Simulation summary

Compound & Space group & Functional & CBM effective mass [m_e] \\
\hline
ordered Sr$_{0.25}$Ca$_{1.75}$NH & R3m, #160 & r²SCAN & 2.01 \\